Calculated properties

| Formula | Symmetry | Theory | Result |
|---|---|---|---|
| Rb3YSc2Se6 | C2/m | r²SCAN+rVV10 shifted to the HSE06 gap | RI (long-wavelength limit) 2.34; high-frequency dielectric constant 5.48; real part of the complex refractive index at 589 nm 2.52; optical birefringence (λ → ∞) 0.132; 589 nm birefringence 0.198; optical absorption edge at 1 μm⁻¹ (direct transitions only) 3.20 eV |
| stannite Cu2CdSnTe4 | - | r²SCAN+rVV10 shifted to the HSE06 gap | RI (long-wavelength limit) 3.45; high-frequency dielectric constant 11.9; real part of the complex refractive index at 589 nm 2.92; optical birefringence (λ → ∞) 0.201; 589 nm birefringence 0.051; optical absorption edge at 1 μm⁻¹ (direct transitions only) 0.74 eV |
| CsSrVO4 | P2_1/m | r²SCAN shifted to the HSE06 gap | RI (long-wavelength limit) 1.76; high-frequency dielectric constant 3.09; real part of the complex refractive index at 589 nm 1.79; optical birefringence (λ → ∞) 0.057; 589 nm birefringence 0.062; Abbe number Vd 36 |
| PbPaF7 | P2_1/m | r²SCAN shifted to the HSE06 gap | RI (long-wavelength limit) 1.70; high-frequency dielectric constant 2.89; real part of the complex refractive index at 589 nm 1.72; optical birefringence (λ → ∞) 0.011; 589 nm birefringence 0.012; Abbe number Vd 43 |
| Sr2Pt3O8 | C2/m | r²SCAN shifted to the HSE06 gap | RI (long-wavelength limit) 2.22; high-frequency dielectric constant 4.91; real part of the complex refractive index at 589 nm 2.30; optical birefringence (λ → ∞) 0.229; 589 nm birefringence 0.258; Abbe number Vd 17 |
| Ag2AlSbS4 | P1 | r²SCAN shifted to the HSE06 gap | RI (long-wavelength limit) 2.70; high-frequency dielectric constant 7.26; real part of the complex refractive index at 589 nm 3.06; optical birefringence (λ → ∞) 0.349; 589 nm birefringence 0.556; optical absorption edge at 1 μm⁻¹ (direct transitions only) 2.19 eV |
| BaCu(SeO3)2 | Pmn21 | r²SCAN shifted to the HSE06 gap | RI (long-wavelength limit) 1.82; high-frequency dielectric constant 3.30; real part of the complex refractive index at 589 nm 1.85; optical birefringence (λ → ∞) 0.035; 589 nm birefringence 0.045; Abbe number Vd 33 |
| K2CdZnAs2 | Ibam | r²SCAN+rVV10 shifted to the HSE06 gap | RI (long-wavelength limit) 2.91; high-frequency dielectric constant 8.46; real part of the complex refractive index at 589 nm 3.36; optical birefringence (λ → ∞) 0.245; 589 nm birefringence 0.209; optical absorption edge at 1 μm⁻¹ (direct transitions only) 1.32 eV |
| KCuZrCl6 | P-31c | r²SCAN+rVV10 shifted to the HSE06 gap | RI (long-wavelength limit) 1.83; high-frequency dielectric constant 3.34; real part of the complex refractive index at 589 nm 1.93; optical birefringence (λ → ∞) 0.102; 589 nm birefringence 0.200; optical absorption edge at 1 μm⁻¹ (direct transitions only) 2.64 eV |
| CsRbPbBr4 | I4mm | r²SCAN shifted to the HSE06 gap with spin–orbit coupling | RI (long-wavelength limit) 1.94; high-frequency dielectric constant 3.75; real part of the complex refractive index at 589 nm 2.07; optical birefringence (λ → ∞) 0.106; 589 nm birefringence 0.172; optical absorption edge at 1 μm⁻¹ (direct transitions only) 1.90 eV |
| Bi4SnS7 | P-3m1 | r²SCAN+rVV10 shifted to the HSE06 gap | RI (long-wavelength limit) 3.74; high-frequency dielectric constant 14.0; real part of the complex refractive index at 589 nm 4.50; optical birefringence (λ → ∞) 0.205; 589 nm birefringence 0.812; optical absorption edge at 1 μm⁻¹ (direct transitions only) 1.44 eV |
| Fr2KMoCl6 | Fm-3m | r²SCAN+U+rVV10 shifted to the HSE06 gap | RI (long-wavelength limit) 1.78; high-frequency dielectric constant 3.18; real part of the complex refractive index at 589 nm 1.82; Abbe number Vd 31; optical absorption edge at 1 μm⁻¹ (direct transitions only) 4.40 eV; computed optical absorption onset relative to Eg 0.74 eV |